Simulation summary

crystal, symmetry, case, theory, heat-carrier mean free path (median) [nm], median v_g of heat-carrying phonons [km/s], median relaxation time of heat-carrying phonons [ps]
zinc-blende BeSe, F-43m, at 600 K, r²SCAN, 66, 3.1, 20
La2O6Se, C2/c, absolute temperature 600 K, r²SCAN, 7.9, 2.4, 2.9
Ca2SrBaSe4, P2/m, absolute temperature 300 K, r2SCAN+rVV10, 35, 2.1, 15
B20 nickel monosilicide, P2_13, absolute temperature 600 K, r²SCAN, 4.3, 2.9, 1.4
Dy2CuS2O14Te2, P-1, absolute temperature 600 K, r²SCAN, 8.8, 2.4, 3.4
HfCaN2, R-3m, absolute temperature 300 K, r²SCAN, 29, 3.5, 8.7
Ni3Cs2S4, Fmmm, absolute temperature 600 K, r²SCAN, 4.8, 2.0, 2.6
LiSiBO4, I-4, absolute temperature 600 K, r²SCAN, 16, 4.6, 3.0
BaCaCdSb2, Cmc21, at 300 K, r2SCAN+rVV10, 24, 1.7, 12
AlGa2Sb3, I-4m2, absolute temperature 600 K, r2SCAN+rVV10, 440, 2.4, 170
ZnInON, Pmc21, at 600 K, r²SCAN, 51, 2.5, 19
HfSeS, P3m1, at 600 K, r2SCAN+rVV10, 33, 2.8, 11